Computed values

* bare Cu(111) vs. the (0001) face of β-Si₃N₄ with 6.0 OH and 6.0 NH per nm², initial uptake of HfCl4 after the inhibitor acetylacetone (enol) (100 Pa; a layer with a one-molecule gap in each cell wherever it stays), at 10 Pa precursor: transition-state theory on r2SCAN+rVV10 (no better than guessing on published processes) (remark: this method missed its lab check on sticking probabilities; first steps on ideal surfaces, not a film's selectivity; the slab has a lower form; this approach missed its lab check on selectivity; uptake on Cu(111) may be too high; uptake on hydroxylated Si3N4 may be too low) log₁₀(r(Cu(111))/r(hydroxylated Si₃N₄)), T = 350 °C 6.2